Calculations on NiAg2Al5 (Pmm2) (+2.4% biaxial strain in the (001) plane, other dimensions held) with MACE-MPA-0 (machine-learned potential) yield an energy relative to the unstrained cell of 9.988 meV/atom and a mean in-plane stress, positive in tension of 4.004 GPa.
Calculations on AsBGaP (No. 160) (uniaxial strain ε = +0.75% along [1-100]) with r²SCAN+rVV10 yield an energy relative to the unstrained cell of 0.547 meV/atom and a uniaxial stress, positive in tension of 1.425 GPa.
Calculations on AlGa2P3 (No. 156) ((0001) in-plane biaxial strain of -1.2%) with MACE-MPA-0+D3(BJ) (machine-learned potential) yield an energy relative to the unstrained cell of 3.356 meV/atom and a mean in-plane stress, positive in tension of -2.238 GPa.
With PET-OMat-S (machine-learned potential), we obtain for Co4GeMn2Sb (No. 166) ((0001) in-plane biaxial strain of -1%) an energy relative to the unstrained cell of 2.875 meV/atom and a mean in-plane stress, positive in tension of -3.666 GPa.